First-principles data

1. ScTaP2 [P-3m1, trigonal], +2% biaxial strain in the (0001) plane: PBEsol lattice strain Δd/d0 of the (0001) planes -1.651 %
2. ScSbSeTe2 [Cm]: PBE+D3(BJ) volume per atom 27.8 Å^3/atom
3. Gd2IrPdSi2 [Pmc21]: PBE+U formation energy -0.94 eV/atom
4. 2H-WTe2 [P63/mmc]: rev-vdW-DF2 calculated lowest direct bandgap 0.975 eV
5. Cu4In3GaO8 [P-3m1, trigonal], +1.5% biaxial strain in the (0001) plane, other dimensions held: PBEsol calculated bandgap energy 0.27 eV
6. Sc4O4TeSe [Cmmm]: PBE calculated bandgap energy 0.63 eV
7. GeF2 [P212121]: HSE06@PBE calculated lowest direct bandgap 5.590 eV
8. NbTaCSi [R3m]: SevenNet-l3i5 (machine-learned potential) elastic tensor component C44 113.7 GPa, Voigt-Reuss-Hill Poisson ratio ν_VRH 0.303, isotropic aggregate VP 5.568 km/s, vt (polycrystal) 2.962 km/s, Debye temperature from elastic constants 408.0 K
9. RuPd2Ni3Si3 [Amm2, orthorhombic]: r²SCAN (remark: doubtful: it includes the strain energy of another functional's geometry) formation energy -0.56 eV/atom
10. RhCu3Al8 [C2, monoclinic]: r²SCAN (remark: doubtful: it includes the strain energy of another functional's geometry) formation energy -0.30 eV/atom
11. Na2SrPbS4 [I-42m, tetragonal]: MS2 (remark: doubtful: it includes the strain energy of another functional's geometry) formation energy -1.12 eV/atom
12. In4GaSb2As3 [R3m, rhombohedral]: vdW-DF-C09 formation energy -0.11 eV/atom
13. 3C-Ag: LDA elastic tensor component C44 58.81 GPa; vs expt.: C44 46 GPa (single crystal, 300 K)
14. TiNb2TaO8 [Pm, monoclinic], +0.8% biaxial strain in the (010) plane: r²SCAN density of states within about 0.4 eV of the Fermi energy 0.466 states/eV per atom, strain energy Es 1.506 meV per atom, mean biaxial stress (tension positive) 2.986 GPa
15. SnSe2 [Pa-3, cubic]: MACE-MPA-0 (machine-learned potential) (remark: doubtful: it includes the strain energy of another functional's geometry) formation energy -0.13 eV/atom; vs expt.: SnSe2 (P-3m1): formation enthalpy -121.34 kJ/mol
16. NbWS4 [P-6m2, hexagonal]: r2SCAN+rVV10 density of states within about 0.2 eV of the Fermi energy 0.422 states/eV per atom
17. ZnSiN2 [P3m1, trigonal], +1% uniaxial strain along [0001], other dimensions held: HSE06@PBE calculated bandgap energy 2.17 eV
18. Al5GaN6 [P31m, trigonal], -3% uniaxial strain along [0001]: PBEsol average Poisson strain 0.684 %
19. In3GaP4 [P-43m, cubic]: revPBE+D3(BJ) volume per atom 23.9 Å^3/atom
20. Ti2Sn2S7Se [P3m1, trigonal]: rev-vdW-DF2 volume per atom 21.4 Å^3/atom
21. ZrO2 [I4/m]: PET-OMat-S (machine-learned potential) elastic tensor component C44 30.25 GPa, Voigt-Reuss-Hill Poisson ratio ν_VRH 0.257, isotropic aggregate VP 5.230 km/s, vt (polycrystal) 2.992 km/s, Debye temperature from elastic constants 402.4 K; vs expt.: ZrO2 (phase not stated): Poisson's ratio 0.31 (ceramic, sintered), longitudinal speed of sound 7020 m/s (ceramic, sample density 5.70 g/cm3), transverse speed of sound 3660 m/s, or 3.66 km/s (ceramic, sample density 5.70 g/cm3)
22. Na2FeO4 [Cmcm, orthorhombic], -2.4% biaxial strain in the (001) plane: PBE volume per atom 13.8 Å^3/atom
23. MnFeCo2Ni4 [C2/m, monoclinic], -1.2% uniaxial strain along [001]: PBEsol magnetization M 1.30 μB per atom
24. NaKHgTe2 [P-4m2, tetragonal]: PET-MAD-S 1.6 (machine-learned potential) volume per atom 37.2 Å^3/atom
25. TiSiC2 [Cm, monoclinic], +1.6% biaxial strain in the (001) plane: r²SCAN (remark: doubtful) average electron effective mass 6.04 mₑ
26. Al2PAs [Pmn21]: r²SCAN calculated lowest direct bandgap 1.745 eV
27. In2TlAlSb4 [P-4m2, tetragonal]: PBE mass density 5.560 g/cm³, average nearest-neighbor distance 2.821 Å, a 4.636 Å, cell length c 13.17 Å, ⟨d⟩ from the Tl site to its 4 NNs 2.907 Å
28. LuCu2Li [Fm-3m, cubic]: PBE+D3(BJ) density of states within about 0.2 eV of the Fermi energy 0.675 states/eV per atom, avg. Fermi velocity vF 5.432 10⁵ m/s
29. CdZn2O3 [Cm], +2.4% biaxial strain in the (001) plane: PET-OMat-S (machine-learned potential) strain energy Es 8.569 meV per atom, mean biaxial stress (tension positive) 4.062 GPa
30. HSnPO3, sheet: r²SCAN electron affinity 1.79 eV
31. Li2InBiS4 [C2/m]: mBJ average electron effective mass 0.89 mₑ
32. ThNi2 [Fd-3m, cubic], on the lattice of ThIr2: SevenNet-0 (machine-learned potential) K0 55 GPa